* TaWN (space group P4/nmm): r2SCAN volume 12.4 Å³ per atom
* Sn₂LaCsBr₈ (space group P1̄): r2SCAN+rVV10 electrons per atom (filled shells, Cs 5p) 6.0, band centre from the valence band top (filled shells, Cs 5p) -7.10 eV, electrons per atom (filled shells, La 5d) 1.6, electrons per atom (filled shells, La 4f) 0.2, band centre from the valence band top (filled shells, La 4f) -1.34 eV, electrons per atom (filled shells, Sn 5s) 1.9
* C₁₆H₂₀CoMo₆N₆O₂₂ (space group P1̄): r2SCAN+rVV10 other spins edge below the valence band top 0.58 eV, other spins edge above the conduction band bottom 0.11 eV
* Sn₂Ga₂In (space group P4/mbm): r2SCAN field gradient Vzz (In) -3.49 ×10²¹ V/m², field gradient's asymmetry (In) 0.00, quadrupole coupling size (In) 65.2 MHz, highest NQR line (In) 10.9 MHz, field gradient Vzz (Ga) 1.98 ×10²¹ V/m², field gradient's asymmetry (Ga) 0.77
* C₁₃H₁₄N₆O₃ (space group P1̄): r2SCAN+rVV10 mean Bader basin volume (C) 9.3 Å³, mean Bader basin volume (H) 6.8 Å³, mean Bader basin volume (O) 16.0 Å³, mean Bader basin volume (N) 13.8 Å³
* Cu₃KCs₂P₂ (space group R3̄m): r2SCAN + SOC valence spin splitting 0.00 meV, valence spin splitting coefficient α 0.00 eV Å, conduction spin splitting 0.00 meV, conduction spin splitting coefficient α 0.00 eV Å
* LaPd2SnAs (space group P4/nmm): r2SCAN electrons per atom (filled shells, As 4p) 3.5, band centre from the Fermi level (filled shells, As 4p) -3.64 eV
* ScAuSrTe₃ (space group Pnma): r2SCAN+rVV10 field gradient Vzz (Sr) 2.54 ×10²¹ V/m², field gradient's asymmetry (Sr) 0.66, quadrupole coupling size (Sr) 18.7 MHz, highest NQR line (Sr) 3.01 MHz, field gradient Vzz (Sc) -1.36 ×10²¹ V/m², field gradient's asymmetry (Sc) 0.31
* Sn₄IrRh₃ (space group Pm): r2SCAN elastic constant (C44) 35.9 GPa, elastic constant (C55) 86.0 GPa, elastic constant (C66) 101 GPa, elastic constant (C15) 0.5 GPa, elastic constant (C25) 0.4 GPa, elastic constant (C35) -0.2 GPa
* YBO₂Te (space group Cmc2₁): r2SCAN + SOC r2SCAN gap with the coupling 1.58 eV
* Ca₃SrBa₂Te₆ (space group C2/m): r2SCAN+rVV10 mean Bader basin volume (Ba) 28.4 Å³, mean Bader basin volume (Sr) 21.1 Å³, mean Bader basin volume (Ca) 15.3 Å³, mean Bader basin volume (Te) 52.1 Å³
* PtNiZrMg (space group F4̄3m): r2SCAN sizes of spin moments (with spin-orbit coupling, Ni) 0.51 μB
* Cr₄AlLiS₈ (space group F4̄3m): r2SCAN + SOC magnetic anisotropy constant -0.050 MJ/m³, magnetic anisotropy energy -0.019 meV per magnetic atom
* BaTi12S16 (space group Cm): r2SCAN formation energy -1.73 eV per atom
* Co₂Fe₂V₂GeSi (space group P4̄m2): r2SCAN mean Bader charge (V) 1.04 e, mean Bader charge (Fe) -0.40 e, mean Bader charge (Co) -0.39 e, mean Bader charge (Ge) -0.35 e, mean Bader charge (Si) -0.16 e
* Zn7Ga12Al (space group R-3): r2SCAN mean Bader basin volume (Zn) 16.5 Å³, mean Bader basin volume (Ga) 18.7 Å³, mean Bader basin volume (Al) 10.6 Å³
* CoO₅S (space group C2/c): r2SCAN+U energy above hull 207 meV/atom, density 3.56 g/cm³
* AlAg₉S₆ (space group P1): r2SCAN field gradient Vzz (Al) 0.84 ×10²¹ V/m², field gradient's asymmetry (Al) 0.35, quadrupole coupling size (Al) 2.98 MHz, highest NQR line (Al) 0.872 MHz
* Ni₄ScLu (space group F4̄3m): r2SCAN reflectance (450 nm) 58 %, reflectance (550 nm) 62 %, reflectance (633 nm) 71 %, reflectance (650 nm) 71 %
* InLiKCl₃ (space group P2₁/m): r2SCAN+rVV10 hole mass (along b) 4.0 m_e, hole mass (at 14° from a) 5.1 m_e, hole mass (at 14° from the normal to the ab plane) 24 m_e
* Al₈Sc₃La (space group R3m): r2SCAN elastic constant (C11) 167 GPa, elastic constant (C12) 44.8 GPa, elastic constant (C13) 48.8 GPa, elastic constant (C33) 151 GPa, elastic constant (C44) 69.2 GPa, elastic constant (C14) 4.3 GPa
* PdPtAl (space group P63/mmc): r2SCAN width of hyperbolic range 0.00 eV, mean interband ε2 from 800 to 2500 nm 26
* C₆H₄Cu₂N₄S₂ (space group P2₁/c): r2SCAN+rVV10 bulk over shear modulus 3.05, longitudinal sound speed 3.53 km/s, transverse sound speed 1.68 km/s, mean sound speed 1.89 km/s, Debye temperature 241 K, minimum lattice thermal conductivity 0.70 W/(m K)
* Eu₆SeO₁₂ (space group R3̄): r2SCAN field gradient Vzz (Se) 0.45 ×10²¹ V/m², field gradient's asymmetry (Se) 0.00